{"formula": "VBe2", "sg": "Fd-3m", "xc": "r²SCAN", "formation energy [eV/atom]": -0.24}
{"formula": "Ta3Sb2O10F", "sg": "P1", "xc": "r²SCAN+rVV10", "formation energy [eV/atom]": -2.57}
{"formula": "CsNa2Au3S3", "sg": "Pmma", "xc": "GGA-PBEsol", "formation energy [eV/atom]": -0.67}
{"formula": "Mn3W2Cl12", "sg": "C2/m", "xc": "r²SCAN+U+rVV10", "formation energy [eV/atom]": -1.34}
{"formula": "CuTe2Cl", "sg": "P21212", "xc": "r²SCAN+rVV10", "formation energy [eV/atom]": -0.35}
{"formula": "θ-dinickel silicide", "xc": "r²SCAN", "formation energy [eV/atom]": -0.48, "experimental value": "Ni2Si (anti-PbCl2 type, low-temperature form, Pnma): formation enthalpy = -132 kJ/mol (298 K)"}
{"formula": "radium carbonate", "sg": "P63mc", "xc": "r²SCAN", "formation energy [eV/atom]": -2.37}
{"formula": "Ba3SrTa2O9", "sg": "P63/mmc", "xc": "r²SCAN", "formation energy [eV/atom]": -3.26}
{"formula": "VMnOsGe", "sg": "F-43m", "xc": "r²SCAN", "formation energy [eV/atom]": -0.16}
{"formula": "Li2CdGeSe4", "sg": "I-4", "xc": "HSEsol", "formation energy [eV/atom]": -0.86}
{"formula": "Cs2MnF3", "sg": "C2/m", "xc": "r²SCAN+U", "formation energy [eV/atom]": -2.54}
{"formula": "Cu2ZnGeSe4", "sg": "I-4", "xc": "r²SCAN+rVV10", "formation energy [eV/atom]": -0.42}